Computed values

* Sn3SSe5 [R3], two-dimensional crystal, 2 layers: PBE+rVV10L (remark: doubtful) ionization potential 6.09 eV
* Li4Cd2SiGeO8 [Pm], neutral Cd vacancy defect (site 1 of 2), 32-atom cell: HSEsol computed widest gap near the Fermi level 3.208 eV, computed gap between filled and empty levels 0.525 eV, net spin moment of the cell 2 μB, largest spin moment on one atom 0.456 μB
* NaSnN(11-20) surface [P63mc], 6.6 Å film: PET-MAD-S 1.6+D3(BJ) (machine-learned potential) surface energy 0.98 J/m²
* ScZn2(001) surface [I41/amd], 17.7 Å film: DFT-PBE density of states within about 0.2 eV of the Fermi level 0.742 states/eV per atom